Calculated properties

HSE06 run on I on Se's site in free-standing monolayer InSe (remark: such sites, shapes and spins missed their lab check) finished: N_↑ − N_↓ (q = +1) = 0.0 Bohr magnetons, nearest-neighbour I–In distance in charge state +1 = 2.99 angstrom, I Bader charge, charge state +1 = -0.43 e, N_↑ − N_↓ (q = -1) = 0.0 Bohr magnetons, nearest-neighbour I–In distance in charge state -1 = 2.82 angstrom, I Bader charge, charge state -1 = -0.51 e
r2SCAN run on amorphous oxide with a metal composition of In:Ga:Zn = 1:2:1, O atom (bonded to 1 In and 2 Ga; 2.79 Å from the defect) at an O vacancy holding one H (charge +1; as H on metal; the missing O was bonded to 3 In and 1 Ga; nearest metals In at 1.9 Å, In at 2.5 Å, In at 2.6 Å, Ga at 2.7 Å and Zn at 3.0 Å) (remark: not checked against measurements; a learned potential made the glass; includes a lasting rearrangement of the glass; without the cell's charged background, about 0.2 eV higher per unit of positive charge; with the core hole its sign may differ) finished: initial-state oxygen 1s core-electron binding energy minus its mean value in the film without defects = 0.07 eV, O 1s binding energy shift in the initial-state approximation, relative to the same atom without the defect = -0.17 eV